Calculated properties

formula, symmetry, system, method, remark, BSE absorption cross-section at the first S K-edge peak [Mb]
SnAlAgS₄, Imma, -, the Bethe-Salpeter equation for an X-ray absorption spectrum (on r²SCAN's bands), -, 0.21
Sb₂AsS₂, C2/m, -, the Bethe-Salpeter equation for an X-ray absorption spectrum (on r²SCAN's bands), at one of S's 2 sites, 0.34
BaPdS2, Cmcm, -, the Bethe-Salpeter equation for an X-ray absorption spectrum (on r²SCAN's bands), -, 0.19
Ga₅As₃S₃, Pmm2, -, the Bethe-Salpeter equation for an X-ray absorption spectrum (on r²SCAN's bands), at one of S's 2 sites, 0.35
BiOS, I4/mmm, -, the Bethe-Salpeter equation for an X-ray absorption spectrum (on r²SCAN's bands), -, 0.31
AsSeS, P2₁/c, element: S, the Bethe-Salpeter equation for an X-ray absorption spectrum (on r²SCAN's bands), -, 0.40
Sn₂Hg₃Rb₂S₈, P2₁/c, -, the Bethe-Salpeter equation for an X-ray absorption spectrum (on r²SCAN's bands), at one of S's 4 sites, 0.39
HgSO4, Pmn21, -, the Bethe-Salpeter equation for an X-ray absorption spectrum (on r²SCAN's bands), -, 0.97
Ag2CdSiSeS3, Cm, -, the Bethe-Salpeter equation for an X-ray absorption spectrum (on r²SCAN's bands), -, 0.25
LaKS₂, R3̄m, -, the Bethe-Salpeter equation for an X-ray absorption spectrum (on r²SCAN's bands), -, 0.21
Tl₂P₂S₆, Immm, -, the Bethe-Salpeter equation for an X-ray absorption spectrum (on r²SCAN's bands), -, 0.28
ZnCu₂GeTe₂S₂, C2, -, the Bethe-Salpeter equation for an X-ray absorption spectrum (on r²SCAN's bands), -, 0.19